First-principles data

1. cubic RuPdAs (1 1 0) [F-43m, No. 216], 12.1 Å thick: HSEsol+SOC electronic density of states near the Fermi level (within about 0.2 eV) 0.467 states/eV per atom
2. TiNb4C4 [I4/m], neutral Nb-on-Ti antisite, 36-atom cell, from the pure elements: PET-OMat-S (machine-learned potential) energy of formation 0.53 eV
3. hexagonal UCoSn (10-10) [P-62m, No. 189], 12.0 Å thick: DFT (PBEsol) vacuum work function 3.29 eV
4. orthorhombic Cd2HgTe3 (1 0 0) [Pmn21, No. 31], 9.2 Å thick: GAM calculated band gap 1.14 eV